Calculated properties

## LaLu₃Ag₄O₄ in No. 107
r2SCAN results
remark: doubtful: the cell and its end members may not have kept one structure
energy of mixing from LaAgO and LuAgO in the P4/nmm structure: 11.58 meV/atom

## LaLuAg₂O₂ in No. 74
rev-vdW-DF2 results
remark: doubtful: it includes the strain energy of another functional's geometry
energy of mixing from LaAgO and LuAgO in the P4/nmm structure: 10.88 meV/atom